Simulation summary

crystal; space group; system; theory; substitution energy [eV]
TiCoSi; P-62m, no. 189; Pt_Si (next to 3 Co and 6 Ti), 1 out of 9; PET-OMat-S (machine-learned potential); 1.25
A15 V3Pt; Pm-3n, no. 223; Cd_Pt, 1 out of 8; hybrid DFT (HSE06); 3.44